## Zr2N2O (Immm), V substituting for Zr, under +3% of biaxial strain in the (100) plane (on the ordered crystal's own axes), 25% V
PBEsol results
total spin magnetic moment of the cell: 1 Bohr magnetons
largest on-site spin moment: 0.899 Bohr magnetons

## Sc7NiCl12 (R-3, No. 148), Ca on the Sc site (CaSc) (next to 6 Cl), 1 in 14
PBEsol0 results
total spin magnetic moment of the cell: 1 Bohr magnetons
largest on-site spin moment: 0.670 Bohr magnetons

## YInO3 (Pnma, No. 62), Hg on the In site (HgIn), 1 in 8
r2SCAN+D3(BJ) results
total spin magnetic moment of the cell: 1 Bohr magnetons
largest on-site spin moment: 0.251 Bohr magnetons

## ZrMo2O8 (P-3m1), Zn substituting for Mo, 25% Zn
TASK results
total spin magnetic moment of the cell: 4.001 Bohr magnetons
largest on-site spin moment: 1.557 Bohr magnetons

## LaYS3 (P21/m), P substituting for S (5-fold site), 1 in 24
PBEsol results
total spin magnetic moment of the cell: 1 Bohr magnetons
largest on-site spin moment: 0.421 Bohr magnetons

## Ca4IrO6 (R-3c, No. 167), Mo on the Ir site (MoIr), 1 in 4
r2SCAN+rVV10 results
total spin magnetic moment of the cell: 1 Bohr magnetons
largest on-site spin moment: 0.313 Bohr magnetons

## post-perovskite NaZnF3 (Cmcm, No. 63), neutral H interstitial (H_i), 30-atom cell
mBJ results
remark: doubtful
total spin magnetic moment of the cell: 1 Bohr magnetons

## Sc2VAlO6 (R3), Mn substituting for V, 1 in 4
r2SCAN results
total spin magnetic moment of the cell: 10 Bohr magnetons
largest on-site spin moment: 4.041 Bohr magnetons

## PtV2Te6, As on the Te site (As_Te) (next to 1 Pt and 2 V) in a sheet, 1 in 18
HSE06 results
remark: doubtful
total spin magnetic moment of the cell: 9.017 Bohr magnetons

## cubic BaFeO3 (Pm-3m, No. 221), B on the O site (BO), 1 in 24
HSE12s results
total spin magnetic moment of the cell: 35 Bohr magnetons
largest on-site spin moment: 4.176 Bohr magnetons

## YSeF (P63/mmc, No. 194), Bi on the Se site (BiSe), 1 in 18
PBEsol results
total spin magnetic moment of the cell: 1 Bohr magnetons
largest on-site spin moment: 0.360 Bohr magnetons

## Zr3GeO8 (I-42m, No. 121), neutral Li interstitial (Li_i), 24-atom cell
r2SCAN results
total spin magnetic moment of the cell: 1 Bohr magnetons
largest on-site spin moment: 0.183 Bohr magnetons

## NpOSe (P4/nmm, No. 129), As on the Se site (AsSe), 1 in 8
HSE12s results
total spin magnetic moment of the cell: 23.39 Bohr magnetons
largest on-site spin moment: 2.927 Bohr magnetons

## Rb3LaCl6 (R-3, No. 148), Ba on the La site (BaLa), 1 in 4
r2SCAN+D3(BJ) results
total spin magnetic moment of the cell: 1 Bohr magnetons
largest on-site spin moment: 0.128 Bohr magnetons

## AgBC4N4 (P-43m, No. 215), Re on the Ag site (ReAg), 1 in 4
r2SCAN+rVV10 results
total spin magnetic moment of the cell: 2 Bohr magnetons
largest on-site spin moment: 0.494 Bohr magnetons

## Pb2STe (R-3m), neutral Pb-on-Te antisite, 32-atom cell
LDA results
remark: doubtful
total spin magnetic moment of the cell: 0.446 Bohr magnetons
largest on-site spin moment: 0.055 Bohr magnetons